DFT results

crystal & case & theory & remark & log10 of the upper-bound first-order rate constant (s⁻¹) in the high-pressure limit at 200 °C & log10 of the upper-bound first-order rate constant (s⁻¹) in the high-pressure limit at 300 °C & log10 of the upper-bound first-order rate constant (s⁻¹) in the high-pressure limit at 400 °C \\
\hline
gas-phase reaction ZnMeBr → ZnMe + Br & - & a collision-limit estimate on CCSD(T)//PBE0-D3(BJ) & not checked against measurements & -28.6 & -20.8 & -15.2 \\
gas-phase reaction ZrCl3 → ZrCl2 + Cl & - & a collision-limit estimate on ωB97M(2)//PBE0-D3(BJ) & not checked against measurements; a ground state's spin is unsure & -39.5 & -29.7 & -22.7 \\
gas-phase reaction PMe3 → PMe2 + Me & - & a collision-limit estimate on PBE0-D3(BJ) & not checked against measurements & -14.1 & -8.4 & -4.3 \\
gas-phase reaction Zr(tBu)(NMe2)3 → Zr(NMe2)3 + tBu & - & a collision-limit estimate on ωB97M-V//PBE0-D3(BJ) & not checked against measurements & -8.6 & -3.6 & 0.0 \\
the gas-phase reaction BaF2 → BaF + F & - & a collision-limit estimate on r²SCAN-D4//PBE0-D3(BJ) & not checked against measurements & -49.3 & -37.9 & -29.9 \\
gas-phase reaction CuCl(SMe2) → CuCl + Me2S & - & a collision-limit estimate on CCSD(T)//PBE0-D3(BJ) & not checked against measurements & -2.9 & 0.6 & 3.0 \\
gas-phase reaction Sb(OtBu)3 → Sb(OtBu)2 + OtBu & - & a collision-limit estimate on PBE0-D3(BJ) & not checked against measurements & -13.1 & -7.1 & -3.0 \\
the gas-phase reaction AuMe3(thf) → AuMe3 + THF & thf: tetrahydrofuran & a collision-limit estimate on CCSD(T)//PBE0-D3(BJ) & not checked against measurements & 9.7 & 11.3 & 12.3 \\
gas-phase reaction YF3 → YF2 + F & - & a collision-limit estimate on CCSD(T)//PBE0-D3(BJ) & not checked against measurements & -54.1 & -41.7 & -32.9 \\
the gas-phase reaction TiCl3(NEtMe) → TiCl2(NEtMe) + Cl & - & a collision-limit estimate on ωB97M(2)//PBE0-D3(BJ) & not checked against measurements & -28.0 & -20.1 & -14.6 \\
gas-phase reaction AlCl2(NMe2) → AlCl(NMe2) + Cl & - & a collision-limit estimate on ωB97M(2)//PBE0-D3(BJ) & not checked against measurements & -37.2 & -27.7 & -21.1 \\
gas-phase reaction AlMe2(iBu) → AlMe2 + iBu & - & a collision-limit estimate on ωB97M(2)//PBE0-D3(BJ) & not checked against measurements & -17.6 & -11.2 & -6.6 \\
gas-phase reaction SnH3(nPr) → SnH3 + nPr & - & a collision-limit estimate on PBE0-D3(BJ) & not checked against measurements & -10.0 & -4.9 & -1.4 \\
the gas-phase reaction LaCl3(NMe3) → LaCl3 + NMe3 & - & a collision-limit estimate on ωB97M(2)//PBE0-D3(BJ) & not checked against measurements & 2.7 & 5.5 & 7.5 \\
gas-phase reaction SnMe(NH2)3 → SnMe(NH2)2 + NH2 & - & a collision-limit estimate on CCSD(T)//PBE0-D3(BJ) & not checked against measurements & -15.9 & -9.9 & -5.7 \\
gas-phase reaction InCl2(OH) → InCl2 + OH & - & a collision-limit estimate on ωB97M(2)//PBE0-D3(BJ) & not checked against measurements & -20.8 & -14.1 & -9.4 \\
gas-phase reaction Ti(NMe2)3(dmp) → Ti(NMe2)3 + dmp & dmp: 3-dimethylaminopropyl & a collision-limit estimate on r²SCAN-D4//PBE0-D3(BJ) & not checked against measurements & -7.1 & -2.0 & 1.5 \\
gas-phase reaction HfCp2(OEt)2 → HfCp2(OEt) + OEt & - & a collision-limit estimate on ωB97M-V//PBE0-D3(BJ) & not checked against measurements & -25.1 & -17.1 & -11.4 \\
the gas-phase reaction Ru(EtCp)2 → Ru(EtCp) + EtCp & - & a collision-limit estimate on ωB97M(2)//PBE0-D3(BJ) & not checked against measurements; far from the other functionals & -47.0 & -34.9 & -26.4 \\
gas-phase reaction OsO2 → OsO + O & - & a collision-limit estimate on CCSD(T)//PBE0-D3(BJ) & not checked against measurements; spin-orbit coupling is treated only roughly; a ground state's spin is unsure; a large T1 diagnostic; the program warned about an electronic state & -57.9 & -44.9 & -35.8 \\
gas-phase reaction Ti(MeCp)(NH2)3 → Ti(MeCp)(NH2)2 + NH2 & - & a collision-limit estimate on PBE0-D3(BJ) & not checked against measurements & -14.7 & -9.0 & -4.9 \\
gas-phase reaction SbH2(OH) → SbH2 + OH & - & a collision-limit estimate on ωB97M-V//PBE0-D3(BJ) & not checked against measurements & -17.4 & -11.3 & -7.1 \\
gas-phase reaction Ba(acnac)2 → Ba(acnac) + acnac & acnac: 4-methylamino-3-penten-2-onato & a collision-limit estimate on CCSD(T)//PBE0-D3(BJ) & not checked against measurements & -26.0 & -17.9 & -12.2 \\
gas-phase reaction SnCl2(SMe2) → SnCl2 + Me2S & - & a collision-limit estimate on CCSD(T)//PBE0-D3(BJ) & not checked against measurements & 9.1 & 10.6 & 11.7 \\
gas-phase reaction TiF(OH)3 → Ti(OH)3 + F & - & a collision-limit estimate on ωB97M(2)//PBE0-D3(BJ) & not checked against measurements & -44.3 & -33.6 & -26.1 \\
the gas-phase reaction Se(NMe2)2 → Se(NMe2) + NMe2 & - & a collision-limit estimate on ωB97M(2)//PBE0-D3(BJ) & not checked against measurements & -0.4 & 3.1 & 5.6 \\
the gas-phase reaction Y(acnac)3 → Y(acnac)2 + acnac & acnac: 4-methylamino-3-penten-2-onato & a collision-limit estimate on r²SCAN-D4//PBE0-D3(BJ) & not checked against measurements; the functionals disagree widely & -27.5 & -19.0 & -13.0 \\
gas-phase reaction CH2Cl2 → CHCl2 + H & - & a collision-limit estimate on PBE0-D3(BJ) & not checked against measurements & -25.2 & -17.8 & -12.6 \\
gas-phase reaction Cu(MeCp)2 → Cu(MeCp) + MeCp & - & a collision-limit estimate on ωB97M(2)//PBE0-D3(BJ) & not checked against measurements & -5.1 & -0.8 & 2.2 \\
gas-phase reaction SnCl3Br → SnCl3 + Br & - & a collision-limit estimate on CCSD(T)//PBE0-D3(BJ) & not checked against measurements & -15.8 & -10.1 & -6.1 \\
the gas-phase reaction Si(NMe2)3(OiPr) → Si(NMe2)2(OiPr) + NMe2 & - & a collision-limit estimate on ωB97M-V//PBE0-D3(BJ) & not checked against measurements & -26.5 & -18.3 & -12.5 \\
gas-phase reaction SnCl3(OMe) → SnCl2(OMe) + Cl & - & a collision-limit estimate on r²SCAN-D4//PBE0-D3(BJ) & not checked against measurements & -20.2 & -13.6 & -9.0 \\